Calculated properties

The complex formed by H in an interstitial position and Ca incorporated on the La sublattice in rhombohedral AlLaO3 in R-3c, rhombohedral (in the q = 0 charge state) was studied in r²SCAN, where its Bader charge of O (mean over 2 atoms 3.5 Å from the defect's centre) equals -1.56 e, its Bader charge of O (one atom 3.7 Å from the defect's centre) equals -1.56 e and its Bader charge of O (one atom 4.1 Å from the defect's centre) equals -1.57 e.
A vacancy of O next to a vacancy of O in alpha-quartz GeO2 in P3121 (charge +2) was studied in r²SCAN (remark: the vacancy's electrons may be shared out unevenly), where its Bader charge of O (mean over 2 atoms 4.3 Å from the defect's centre) equals -1.25 e, its Bader charge of O (mean over 2 atoms 4.4 Å from the defect's centre) equals -1.26 e, its Bader charge of Ge (one atom 4.4 Å from the defect's centre) equals 2.48 e, its Bader charge of O (mean over 2 atoms 6.2 Å from the defect's centre) equals -1.28 e, its Bader charge of Ge (one atom 7.2 Å from the defect's centre) equals 2.49 e and its Bader charge of Ge (one atom 7.3 Å from the defect's centre) equals 2.49 e.
Within r²SCAN, the complex formed by Zn incorporated on the Ga sublattice and C incorporated on the O sublattice in monoclinic Ga2O3 (charge +3, on the O site with 3 Ga at 1.84 to 1.94 Å and the Ga site with 4 O at 1.84 to 1.87 Å, atom: O with 1 C at 1.29 Å and 1 Ga at 2.12 Å, 1.3 Å from the defect) is found to have a Bader charge of O (ground state) of -1.28 e and a change in the Bader charge of O (from the perfect crystal) of 0.03 e.
Within r2SCAN on r2SCAN+rVV10 geometries, a surface O atom (bonded to Hf, and to Si of the adsorbate; 0.8 Å above the adsorbate-free surface's top heavy atom) beside reacted Si2Cl6 (split into Cl4Si2 (on O) and 2 × Cl (on Hf)) on pristine monoclinic HfO2(001) (surface coverage 0.95 nm⁻²) (remark: the surface is metastable, as it has a lower form; other products may be lower) is found to have a Bader charge of O (ground state) of -1.45 e and a Bader charge of O (with the core hole, counting its charge) of -0.85 e.